Computed values

compound, functional, remark, energy barrier for adatom hops across the upper terrace [eV], "hop barrier for an adatom attached at the step's foot, moving along the step [eV]", "step-down diffusion barrier via the hopping mechanism, relative to the upper-edge site [eV]", excess energy of the hop-down transition state over the terrace-hop transition state [eV], "interlayer diffusion barrier by the exchange (push-out) mechanism, from the upper step edge [eV]", "additional step-edge barrier for exchange descent, taken as descent saddle energy minus terrace saddle energy [eV]"
single manganese adatom at a close-packed step of Ag(100), DFT-PBEsol, the same calculation in r2SCAN+rVV10 missed its lab check on barriers, 0.589, 0.404, 0.814, 0.318, 0.374, -0.123
single Pd adatom at a close-packed step on Pd(100), RPBE, the same calculation in r2SCAN+rVV10 missed its lab check on barriers; the slab's magnetism may be an artefact, 0.661, 0.410, 0.874, 0.219, 0.796, 0.142